First-principles data

[r2SCAN+rVV10] calcite calcium carbonate: bulk elastic modulus = 87 GPa [lab value: bulk modulus 74.8 GPa (calcite, isotropic polycrystalline average)]
[r2SCAN+rVV10] Cu2SiTe3 (Imm2): bulk elastic modulus = 62 GPa